crystal & method & remark & static dielectric constant ε0 \\
\hline
melt-quenched amorphous SiO2-B2O3-Y2O3 (molar ratio 70.1:22.7:7.1) & r²SCAN & a learned potential made the glass & 4.74 \\
melt-quenched amorphous Ga0.93In0.07O1.5 & r²SCAN & a learned potential made the glass & 11.4 \\
amorphous Al oxynitride with 50% N & r²SCAN & a learned potential made the glass & 9.54 \\
melt-quenched amorphous B2O3-Al2O3-SiO2 (molar ratio 42:26.1:31.9) & r²SCAN & a learned potential made the glass & 4.75 \\
melt-quenched amorphous Al2O3-TiO2 (molar ratio 41.8:58.2) & r²SCAN & a learned potential made the glass & 16.6 \\
melt-quenched amorphous Al2O3-MgO-La2O3 (molar ratio 56.5:38.7:4.8) & r²SCAN & a learned potential made the glass & 9.54 \\
melt-quenched amorphous La2O3-PbO-TeO2 (molar ratio 17:29.2:53.8) & r²SCAN & a learned potential made the glass & 19.3 \\
melt-quenched amorphous ZrO2-SiO2 (47 mol% SiO2, balance ZrO2) & r²SCAN & a learned potential made the glass & 11.3 \\